Simulation summary

With PET-OMAD-S (machine-learned potential), we obtain for HfCuSiP (space group P4/nmm) (remark: without LO-TO splitting) an ω_max(Γ) of 350 cm-1. With HSE, we obtain for YScCSe (space group P-6m2) an incompressibility of 114 GPa. With PET-OMAD-S (machine-learned potential), we obtain for LiZrRhGe (space group F4̄3m) a V/N of 14.8 Å^3/atom. With SevenNet-0 (machine-learned potential), we obtain for ScSbSe (space group P4/nmm) a V/N of 24.9 Å^3/atom. With DFT-LDA, we obtain for YCuTl₅ (space group P4/mmm) a lowest zone-center optical phonon frequency (negative if imaginary) of 45.54 cm-1. Calculations on Sc₂C (discandium carbide) (space group R3̄m) (on the lattice of Y2C) with r²SCAN yield a near-Fermi-level density of states (DOS, window half-width ≈ 0.2 eV) of 1.135 states/eV per atom and an average Fermi velocity of 1.940 10⁵ m/s. Calculations on half-Heusler TaFeSb (+0.8% biaxial strain in the (111) plane) with r²SCAN (remark: without LO-TO splitting) yield an ω_max(Γ) of 275 cm-1. With r²SCAN, we obtain for Fe₈Al (space group I4/mmm) a mass per unit volume of 7.318 g/cm3, a mean NN distance of 2.468 Å, a unit-cell parameter a of 8.527 Å, a c lattice constant of 2.957 Å and a mean bond length between the Al site and its 8 nearest neighbours of 2.530 Å. With GGA-PBEsol, we obtain for Ga₂B₂N₂SbAs (space group Cm) a near-Fermi-level density of states (DOS, window half-width ≈ 0.4 eV) of 0.088 states/eV per atom, a Voigt–Reuss–Hill shear modulus of 78.38 GPa, a Young's modulus (Voigt–Reuss–Hill average) of 194.5 GPa, a frequency of the highest optical mode at Γ in the computed cell of 842.9 cm-1, an alloy formation enthalpy from the P3m1 parent compounds GaBNSb and GaBNAs of 20.10 meV/atom and a Poisson's ratio (Hill) of 0.241. Calculations on AgZnVS2O2 (space group C2) with GGA-PBEsol (remark: doubtful) yield a ⟨ε∞⟩ of 6.206 and a polarization-averaged long-wavelength refractive index of 2.491. Calculations on Sr₄Cd₄SiGe₃ (space group I4mm) with r²SCAN (remark: without LO-TO splitting) yield an ω_max(Γ) of 214 cm-1. With GGA-PBEsol, we obtain for Ge₂SiC (space group P4̄m2) (at 12 GPa) a computed band gap of 0.00 eV.